When the monoclinic GaS2SbTe(010) surface [Cc, no. 9] (13.9 Å thick film) is calculated with hybrid DFT (HSE06), the calculated direct band gap is 1.676 eV. We ran TPSS on a substitutional mercury impurity at the indium site (HgIn) in a sheet of InSbSe3 (1/4 substitution) (remark: doubtful) and found that its E_vac − E_F is 5.38 eV.